Computed values

RbSnSb in Imm2 by HSE06 => theoretical smallest direct band-gap energy Eg,dir 0.98 eV
RbScSe2 in R-3m by HSEsol => theoretical electronic band gap 2.20 eV
Y4Co2Cu3 in P2/m by r2SCAN => maximum magnetic moment on an individual atom 1.25 μ_B, μ_0M_s 0.00 T, magnitude of the spin polarization at the Fermi level 0.0 %, energy of the lowest non-ferromagnetic order relative to the ferromagnetic state -7 meV per magnetic atom
Cu2CdHfTe4 in Pma2 by HSEsol => formation energy from the elements -0.55 eV/atom
K2AgFeF6 in Fm-3m by r2SCAN => maximum magnetic moment on an individual atom 3.98 μ_B, μ_0M_s 0.00 T, energy of the lowest non-ferromagnetic order relative to the ferromagnetic state -10.5 meV per magnetic atom
Na2O2 in P-62m by r²SCAN+rVV10 => shear modulus μ 36 GPa, Young's modulus 91 GPa
V2AlB6 in R-3m by r2SCAN => theoretical density 4.44 g/cm^3, energy above the convex hull of competing phases 10 meV atom⁻¹, energy of cohesion 6.09 eV/atom, DOS at EF 0.20 per eV per atom
NaFe(SeO4)2 in C2/m by PBE => theoretical electronic band gap 0.97 eV